compound & space group & theory & computed smallest direct gap [eV] \\
\hline
ScAlN2 & C2/m & r²SCAN & 2.918 \\